Computed values

[GGA-PBEsol] B2 CuPd [Pm-3m, no. 221] (remark: doubtful: the cell and its end members may not have kept one structure): energy of mixing from Pd and Cu in the Fm-3m structure = -109.6 meV/atom